Simulation summary

formula  space group  system  measured  functional  remark  result
spinel AgInCr4S8  -  -  -  r²SCAN  -  bulk modulus B 88 GPa
Sr2LaSi  P21/c  -  -  r²SCAN  the magnetic order is undecided  maximum on-site magnetic moment 0.14 Bohr magnetons; saturation magnetic polarisation Js 0.04 T; spin polarization ratio at the Fermi energy (absolute value) 4 %
monoclinic intermetallic CrCu11  P2/c, no. 13  -  -  r²SCAN  -  density 8.90 g/cm^3; energy above the convex hull of competing phases 49 meV/atom; E_coh 3.81 eV/atom; DOS(EF) 0.31 per eV per atom
rhombohedral lutetium scandium carbide LuSc3C3  R3c, no. 161  -  -  GGA-PBEsol  -  cell volume per atom 13.5 Å³/atom
K3TiMn2Sb3Te  Cm  -  -  HSE  -  HSE06 mean altermagnetic band splitting 0.203 eV
tetragonal calcium yttrium iron phosphide Ca2YFe6P6  I4/mmm, no. 139  -  -  r²SCAN  -  heat of formation -0.79 eV/atom
rhombohedral zirconium manganese ruthenium oxide Zr8MnRu3O2  R-3m, no. 166  -  -  r²SCAN  -  net magnetic moment μ 0.00 μ_B/atom
monoclinic MgGeO3  C2/m, no. 12  -  MgGeO3 (ilmenite, R-3): density 4.97 g/cm³  r²SCAN  -  density 4.44 g/cm^3; energy above the convex hull of competing phases 8 meV/atom; E_coh 5.17 eV/atom
cubic intermetallic FeCo3  Fm-3m, no. 225  -  -  r²SCAN  -  cell volume per atom 11.2 Å³/atom
Li3In2Se4F  P21  -  -  r²SCAN  -  heat of formation -1.44 eV/atom
K6Os3Nb3O12(BO3)4  C2/m  -  -  r²SCAN  -  cell volume per atom 12.8 Å³/atom
triclinic gallium niobium tungsten sulfide GaNbWS5  P1, no. 1  NM calculation  -  r2SCAN+rVV10  -  density 5.42 g/cm^3; E_coh 5.17 eV/atom; DOS(EF) 0.344 per eV per atom
Mn3AlAs3  Pnma  -  -  r2SCAN+rVV10  -  heat of formation -0.34 eV/atom
monoclinic LaCO  C2/m, no. 12  -  -  r2SCAN+rVV10  -  shear modulus μ 25 GPa; Young modulus 69 GPa
orthorhombic intermetallic Ti2Pt3Ag  Pbcm, no. 57  -  -  r²SCAN  -  theoretical band gap Eg 0.00 eV
monoclinic MgB2O4  C2/c, no. 15  -  -  r²SCAN  -  heat of formation -2.73 eV/atom